We ran LAK on r2SCAN geometries on an O atom (bonded to 3 In and 1 Ga; 3.55 Å from the defect) at an O vacancy holding one H (charge +1; as H on metal; the missing O was bonded to 3 In and 1 Ga; nearest metals Ga at 1.9 Å, In at 2.2 Å, In at 2.4 Å, In at 2.6 Å and Ga at 3.6 Å) in InGaZnO4 with an amorphous structure (remark: such values missed their lab check; a learned potential made the glass) and found that its C_Q(¹⁷O) is -1.91 MHz.